DFT results

PET-OMat-S (machine-learned potential) run on Zn₂HgCdS₄ in P3m1, No. 156, (112̄0)-oriented surface, 4.0 Å thick finished: surface energy = 0.20 J/m2
SevenNet-l3i5 (machine-learned potential) run on hcp Ru in P63/mmc, (11-20) surface, 8.2 Å film finished: surface energy = 2.98 J/m2
PBE run on WGeSi in I4mm, No. 107, (110)-oriented surface, 9.2 Å thick (remark: doubtful: it includes the strain energy of another functional's geometry) finished: surface energy = 1.97 J/m2
PET-OMat-S (machine-learned potential) run on PdRh in R3̄m, No. 166, (101̄1)-oriented surface, 4.7 Å thick finished: surface energy = 1.75 J/m2
LDA run on Sc₅YN₆ in C2/m, No. 12, (100)-oriented surface, 4.9 Å thick (remark: doubtful: it includes the strain energy of another functional's geometry) finished: surface energy = 3.47 J/m2
r2SCAN run on CdZn₂Hg₃S₃Se₃ in P31m, No. 157, (101̄0)-oriented surface, 6.2 Å thick finished: surface energy = 0.28 J/m2
PW91 run on MgAg3 in I4/mmm, (100) surface, 8.1 Å film (remark: doubtful: it includes the strain energy of another functional's geometry) finished: surface energy = 0.87 J/m2
PBE run on NiCoRu in P3m1, No. 156, (112̄0)-oriented surface, 6.5 Å thick finished: surface energy = 2.36 J/m2